Simulation summary

Crystal & Symmetry & Case & Method & Remark & net spin moment [μB/atom] \\
\hline
MnP-type iron arsenide(001) slab & - & film thickness 11.8 Å & DFT-PBEsol & not the ground state & 0.4 \\
Fe4Pt2Pd2Ni & - & (100) film, about 11 Å thick (on the ordered crystal's own axes) & rMS-RPBEl & - & 1.6 \\
ZnMo$_2$ & - & (10$\bar{1}$0)-oriented slab, around 12 Å thick, {211} surface in the parent cubic setting, substitutional Nb on the outermost Mo sites & hybrid DFT (HSE06) & - & 0.1 \\
L12 Fe3Ni & Pm-3m & (111) surface, 4.0 Å film & DFT-PBEsol & - & 2.2 \\
orthorhombic VRb$_2$Cl$_3$F & Immm & - & r²SCAN+D3(BJ)-ATM & not the ground state & 0.4 \\
tetragonal Cu$_4$Pd$_4$Mn & I4/mmm & - & DFT (r2SCAN) & - & 0.5 \\
rhombohedral Cu$_4$Ag$_2$Ni(11$\bar{2}$0) slab & R3m & film thickness 4.0 Å & DFT (r2SCAN) & - & 0.1 \\
triclinic Fe$_4$AsPO$_{11}$ & P1 & - & DFT (r2SCAN) & not the ground state & 1.2 \\